Computed values

When the sulfur–tin complex (SAs–SnGa) in GaAs (charge 0, C3v symmetry, local vibrational mode: the only one, 2-fold degenerate) is calculated with DFT (r2SCAN) (remark: the structure may be metastable in r2SCAN), the harmonic vibrational wavenumber is 319 cm⁻¹, the harmonic vibrational frequency (64-site supercell, single k-point) is 323 cm⁻¹ and the vibrational frequency in the harmonic approximation with the defect's sulfur-32 replaced by sulfur-34 is 312 cm⁻¹.
When the band of the antisymmetric N-H stretch of hydrogen-bonded NH2 bonded to Si (one mode per cell) at the reacting site after the step N-H* + RuCp2 → N-Ru(C5H5)* + CpH on β-Si3N4(0001) with 6.0 NH2 and 6.0 NH per nm² (1.5 nm² cell) is calculated with HSE06-D3(BJ) (remark: not checked against measurements; the product may have lower forms), the absolute IR intensity A per cell (E-field perpendicular to the surface) is 26 km/mol.